First-principles data

- O8 P2 Rb1 V1 [No. 12]: r2SCAN meta-GGA calculated band gap Eg 1.3 eV